Calculated properties

We ran DFT (PBEsol) on the band of the symmetric C-H stretch of CH3 bonded to C (one mode per cell) at the reacting site after the step O-SiMe3* + ZnEt2 → O-ZnEt* + SiMe3Et (earlier: SiMe3(NMe2) binds at O-H and loses NMe2 as HNMe2) on hydroxylated α-Al$_2$O$_3$(0001) surface with 15.3 bridging OH groups per nm² (in-plane cell area of 1.4 nm²) (remark: such values missed their lab check in r2SCAN+rVV10; another conformer than in r2SCAN+rVV10; the product may have lower forms) and found that its ω$_{harm}$ is 2918 1/cm.
We ran r2SCAN-D4//ωB97X-D3(BJ) on the product complex of the gas-phase protolysis Sb(N(CH3)2)3 + HCl → Sb(N(CH3)2)2Cl + HN(CH3)2 (singlet) (remark: not checked against measurements) and found that its enthalpy relative to the separated reactants at 298 K is -117.5 kJ mol⁻¹.